First-principles data

Calculations on Y6Ge2As3Se in C2/m with r2SCAN yield an imaginary part of the interband dielectric function at 0.5 eV of 27, an imaginary part of the interband dielectric function at 0.75 eV of 18, an imaginary part of the interband dielectric function at 1 eV of 14, an imaginary part of the interband dielectric function at 1.25 eV of 11, an imaginary part of the interband dielectric function at 1.5 eV of 10 and an imaginary part of the interband dielectric function at 2 eV of 8.2.